Computed values

## adsorbed Cu monomer on Si(100)-(2×1) with one H at each end of every surface dimer
HSE06//r2SCAN+rVV10 results
remark: the same calculation in r2SCAN+rVV10 missed its lab check on barriers; the adatom is metastable, as it's lower once it enters or rearranges the surface; it may sink or react before it hops; it has partly or wholly broken a bond of the surface; may depend on the cell and k-mesh
hopping diffusion barrier in the second easiest direction: 0.316 eV

## isolated Cl adatom on clean, distorted cubic TaN(100)
rev-vdW-DF2 results
remark: the same calculation in r2SCAN+rVV10 missed its lab check on barriers; the saddle is unconfirmed; a soft, vacancy-free slab, unlike the real crystal
hopping diffusion barrier in the second easiest direction: 0.498 eV

## one adsorbed Ir atom on the bare (110) surface of InAs
PBEsol results
remark: the same calculation in r2SCAN+rVV10 missed its lab check on barriers; the adatom is metastable, as it's lower once it enters or rearranges the surface; it may sink or react before it hops; it lies within the top layers, so is no ordinary adatom
hopping diffusion barrier in the second easiest direction: 2.013 eV

## one Ir adatom on the Cu(110) surface biaxially compressed by 1.5%
RPBE results
remark: not checked against measurements; the adatom is metastable, as it's lower once it enters or rearranges the surface
hopping diffusion barrier in the second easiest direction: 2.220 eV
barrier for exchange with a surface atom: 0.180 eV

## a single Mo adatom on Al(110)
r2SCAN+rVV10 results
remark: this method missed its lab check on barriers; the adatom is metastable, as it's lower once it enters or rearranges the surface; a lower route may have been missed
hopping diffusion barrier in the second easiest direction: 2.197 eV

## one adsorbed O atom on the bare (101̄0) surface of GaN
PBEsol results
remark: the same calculation in r2SCAN+rVV10 missed its lab check on barriers
hopping diffusion barrier in the second easiest direction: 1.641 eV

## single Ru adatom on bare wurtzite ZnO(10-10)
r2SCAN+rVV10 results
remark: this method missed its lab check on barriers; the adatom is metastable, as it's lower once it enters or rearranges the surface; it may sink or react before it hops; functionals disagree on its spin
hopping diffusion barrier in the second easiest direction: 1.023 eV

## single Mo adatom on Ta(110) covered by one pseudomorphic Ru layer
r2SCAN+rVV10 results
remark: not checked against measurements; the adatom is metastable, as it's lower once it enters or rearranges the surface; it may sink or react before it hops; the program warned about an electronic state; the slab's magnetism may be an artefact; the clean slab's structure differs between functionals; the added element's arrangement is assumed
hopping diffusion barrier in the second easiest direction: 0.654 eV

## adsorbed Mo monomer on clean NiSi(010) (Miller indices referred to the Pnma cell with shortest edge b)
RPBE results
remark: the same calculation in r2SCAN+rVV10 missed its lab check on barriers; probably depends on the cell's size; the thin slab distorts; the surface is metastable, as it has a lower form
hopping diffusion barrier in the second easiest direction: 2.782 eV